DFT results

[r²SCAN-D4/SMD//B3LYP-D4 with 12 explicit outer waters] the aqueous half-reaction [RuF2(H2O)4]²⁺ + e⁻ ⇌ [RuF2(H2O)4]⁺ (remark: the method's mean absolute error on like measurements is 0.30 V; a structure keeps a stray imaginary mode): E⁰ vs. standard hydrogen electrode = 0.75 V
[ωB97M-V/SMD//B3LYP-D4 with 12 explicit outer waters] aqueous half-reaction [CrF2(H2O)4]⁺ + e⁻ ⇌ [CrF2(H2O)3] + H2O (remark: the method's mean absolute error on like measurements is 0.19 V): E⁰ vs. standard hydrogen electrode = -0.58 V